Simulation summary

HSE06 on r2SCAN+rVV10 geometries predicts that an anatase TiO2 supercell of 8 formula units with 4 Sc and 4 Sb substituting for Ti (minimum-energy configuration among those examined, at zero applied stress) (remark: the same calculation in r2SCAN+rVV10 missed its lab check; these methods wrongly put other TiO2 phases below rutile) has a relative phase energy E − E(rutile) of 89.9 meV per formula unit.
r2SCAN predicts that a Zn atom (bonded to 3 O; to 4 O without the defect; 3.22 Å from the defect) at an O vacancy (charge 0; the missing O was bonded to 1 In, 1 Ga and 1 Zn; nearest metals Zn at 1.5 Å, Ga at 1.7 Å, In at 2.7 Å, Zn at 3.2 Å and Zn at 3.4 Å) in amorphous In-Ga-Zn oxide (In:Ga:Zn = 5:1:6) (remark: such values missed their lab check; a learned potential made the glass; it may ionize in a larger cell) has a ⁶⁷Zn NMR quadrupolar coupling parameter C_Q of 50.0 MHz and an EFG tensor asymmetry of 0.56.
rev-vdW-DF2//r2SCAN+rVV10 predicts that the reaction OH(surface) + HBr(g) → Br(surface) + H2O(g) on rearranged OH-bearing amorphous InGaZnO4 slab with 0.9 Br atoms per nm² in place of OH (1.16 nm² slab cell) (remark: not checked against measurements; one patch of a glass that a learned potential made) has an average ΔE of reaction over the coverage range from zero to the present coverage of -1.11 eV.
harmonic transition-state theory on r2SCAN+rVV10//rev-vdW-DF2 predicts that scission of surface-bound Al(CH3)2Cl2 into surface-bound Al(CH3)Cl2 and CH3 on the Al/Sc termination of Al3Sc(111) (remark: the same calculation in rev-vdW-DF2 missed its lab check on barriers; a lower path, on which other bonds change too, may exist; only an estimate, as no saddle converged) has a base-10 logarithm of the forward reaction rate constant in s⁻¹ at 200 °C of 2.7, a base-10 logarithm of the forward reaction rate constant in s⁻¹ at 300 °C of 4.1, a base-10 logarithm of the forward reaction rate constant in s⁻¹ at 400 °C of 5.2 and a base-10 logarithm of the per-site reverse rate constant in s⁻¹ at 300 °C and unit coverages of 1.5.
harmonic transition-state theory on RPBE//rev-vdW-DF2 gives the WO2Cl2* + Zn* → WO2Cl* + ZnCl* step on the (110) surface of W (remark: a pose with a barely broken bond is lower; only an estimate, as no saddle converged) a common logarithm of the rate constant of the forward reaction in s⁻¹ per site, at 200 °C and unit coverages of 11.5, a common logarithm of the rate constant of the forward reaction in s⁻¹ per site, at 300 °C and unit coverages of 11.6 and a common logarithm of the rate constant of the forward reaction in s⁻¹ per site, at 400 °C and unit coverages of 11.8.
RPBE ΔSCF on r2SCAN+rVV10 geometries predicts that a C atom (in C2H5O; bonded to 2 H, O and C) of reacted MeCHO (turned into C2H5O (with H from the slab, on Ru)) on H_fcc/Ru(0001) at θ_H = 1 (adsorbate coverage of 0.99 per nm²) (remark: other products may be lower) has an E_B(C 1s) (E_F = 0, calibrated to one experimental line) of 286.04 eV.
HSE06 predicts that selenium-substituted Zn0.67Mg0.33O in the wurtzite structure at an anion-site concentration of 2.08% (cell and ions relaxed to zero stress, one Zn32Mg16O47Se SQS cell, single ferroelectric domain) (remark: the same calculation in r2SCAN+rVV10 missed its lab check) has a d33 of 12.7 pm/V, a d31 of -5.7 pm/V, a d15 of -9.0 pm/V and a substrate-clamped piezoelectric response d33,f along c of 6.94 pm/V.
transition-state theory on HSE06-D3(BJ)//r2SCAN+rVV10 predicts that the reaction PH2(tBu) → C4H10P* + H* (by P-H scission, with the H going to the surface's O, opening one of the surface's Si-O bonds; PH2(tBu) = (tert-butyl)phosphine) on dehydrated a-SiO2 (1.4 free OH nm⁻², strained and exposed Si) (supercell area 1.45 nm², p_gas = 10 Pa) (remark: r2SCAN+rVV10 missed its lab check on sticking probabilities; one patch of a glass that a learned potential made; the slab has a lower form) has an Arrhenius activation energy E_a with the adsorbed state as initial state, T = 250 °C of 0.94 eV, a log10 k_fwd (k_fwd in s⁻¹, adsorbed reactant) at 250 °C of 4.1, a log10 k_r (reverse reaction, k_r in s⁻¹) at 250 °C of 2.6 and a log10(forward TOF / s⁻¹) at 250 °C, without the back reaction of 2.9.
scalar-relativistic MP2 predicts that an isolated pair of neutral N and Al atoms (lowest electronic state found, relative to the separate atoms) (remark: not checked against measurements) has a pair potential V(r) at r = 0.07 Å of 11771.9 eV, a pair potential V(r) at r = 0.1 Å of 6983.6 eV, a pair potential V(r) at r = 0.125 Å of 4903.8 eV, a pair potential V(r) at r = 0.15 Å of 3622.0 eV, a pair potential V(r) at r = 0.2 Å of 2195.8 eV and a pair potential V(r) at r = 0.25 Å of 1442.8 eV.
ωB97M-V//ωB97X-D3(BJ) predicts that the gas-phase ligand exchange Ir(acac)(CO)2 + Al(CH3)2Cl → IrCl(CO)2 + Al(acac)(CH3)2 (acac: acetylacetonate) (remark: not checked against measurements) has an enthalpy of the singlet transition state for step 2 of 2 relative to the separated reactants at 298 K of -82.4 kJ mol⁻¹.
RPBE//rev-vdW-DF2 gives Mo(CH2CHCHCH2) adsorbed on Mo(110) (remark: the same calculation in rev-vdW-DF2 missed its lab check) a formation energy relative to Mo(s), CH4(g) and H2(g) of 4.57 eV.
RPBE//rev-vdW-DF2 predicts that the reaction cyclo[CH(SiH3)CHCHCHCH]* → cyclo[CH(SiH2)CHCHCHCH]* + H* on Si-terminated C49-TiSi2(021) (axes a < c < b) (remark: not checked against measurements) has a reaction energy relative to isolated adsorbed species, without coadsorbate interactions of -0.08 eV.
transition-state theory on rev-vdW-DF2//r2SCAN+rVV10 predicts that MoO2Cl2 adsorbed on a full inhibitor layer of butyltrihydroxysilane (bound by Si(nBu)(OH)3 → SiC4H11O3* + ½ H2; 5.6 per nm²), less one molecule per cell, on pristine (100) surface of TiN (in-plane cell area 1.78 nm²) (remark: not checked against measurements; it binds more strongly between the inhibitors; with estimated vibrations) has a log10 k_des (k_des in s⁻¹) for desorption of the intact molecule at 250 °C of 12.4.
scalar-relativistic r2SCAN predicts that a two-atom system of uncharged He and Bi in free space (lowest electronic state found, unrestricted calculation) has a ⟨S²⟩(R = 1.4 Å) of 0.75, a ⟨S²⟩(R = 1.5 Å) of 0.75, a ⟨S²⟩(R = 1.6 Å) of 0.75, a ⟨S²⟩(R = 1.8 Å) of 0.75, a ⟨S²⟩(R = 2 Å) of 3.75 and a ⟨S²⟩(R = 2.2 Å) of 3.75.
r2SCAN+rVV10 gives MoO2Br2 adsorbed on a-MoO3 surface (4.1 OH nm⁻²) representing the native oxide of molybdenum (in-plane cell area 1.46 nm²) (remark: one patch of a glass that a learned potential made) a change in the cell's dipole moment on adsorption (positive if its positive end points outward) of 0.16 e Å, a ZPVE contribution to the adsorption energy of 0.04 eV and a ΔS_ads^harm at 250 °C, 1 bar of -188 J/(mol K).
harmonic transition-state theory on RPBE//rev-vdW-DF2 gives the surface reaction AlH(CH3)I* → AlH(CH3)* + I* on the Al-terminated γ-TiAl(110) surface a base-10 logarithm of the forward reaction rate constant in s⁻¹ at 200 °C of 11.7, a base-10 logarithm of the forward reaction rate constant in s⁻¹ at 300 °C of 11.8, a base-10 logarithm of the forward reaction rate constant in s⁻¹ at 400 °C of 11.9, a base-10 logarithm of the per-site reverse rate constant in s⁻¹ at 300 °C and unit coverages of 11.5 and a log10 of the reactive sticking coefficient at 300 °C of 0.0.